Calculated properties

Within r2SCAN+rVV10, SnBiSb (space group P3m1) is found to have a mean Sn Bader volume of 27.4 Å3, a mean Bi Bader volume of 31.8 Å3 and a mean Sb Bader volume of 31.4 Å3. AuInS2 (space group R-3m) was studied in r2SCAN + SOC, where its r2SCAN band gap with spin-orbit coupling equals 1.26 eV. copper beryllium fluoride (CuBeF5) (space group C2/c) was studied in r2SCAN shifted to the HSE06 gap, where its refractive index n_b at 589 nm equals 1.65, its refractive index at 28° from [001] at a wavelength of 589 nm equals 1.72 and its n(589 nm) at 58° from the a axis equals 1.85. yttrium titanium tantalum oxide (YTiTaO6) (space group P-31c) was studied in r2SCAN shifted to the HSE06 gap, where its direct optical absorption onset E_onset at 1 μm⁻¹ equals 5.22 eV, its calculated energy difference ΔE (absorption onset minus band gap) equals 0.13 eV, its direct optical absorption onset E_onset at 10 μm⁻¹ equals 5.33 eV, its direct absorption coefficient at 589 nm equals 0.00 per μm and its photovoltaic efficiency limit of a 0.5 μm film from direct optical transitions equals 0.0 %. Within r2SCAN+rVV10, SrCuSbTe3 (space group P21/m) is found to have an energy separation ΔE to the next valence band of 0.30 eV. pyrite-type As2Pd was studied in r²SCAN, where its reflectance (λ = 450 nm) equals 57 %, its reflectance (λ = 550 nm) equals 60 %, its reflectance (λ = 633 nm) equals 58 % and its reflectance (λ = 650 nm) equals 58 %. Mn2Au8Al (space group C2/m) was studied in r²SCAN, where its electron occupation of the 3d subshell per manganese atom equals 5.5, its normalized first moment of the occupied Mn 3d projected density of states about E_F equals -3.58 eV, its electron occupation of the 5d subshell per gold atom equals 9.7, its normalized first moment of the occupied Au 5d projected density of states about E_F equals -4.85 eV, its electron occupation of the 3p subshell per aluminum atom equals 2.5 and its normalized first moment of the occupied Al 3p projected density of states about E_F equals -4.53 eV. Within r²SCAN, AuC2PTi4 (space group P-6m2) (remark: metallic, and in good metals electrons carry most of the heat) is found to have a ratio of bulk modulus to shear modulus of 2.20, a compressional wave velocity of 6.44 km s⁻¹, a transverse sound velocity of 3.43 km s⁻¹, a Debye-averaged speed of sound of 3.83 km s⁻¹, a θ_Debye of 482 K and an amorphous limit of the lattice thermal conductivity of 1.3 W/(m·K).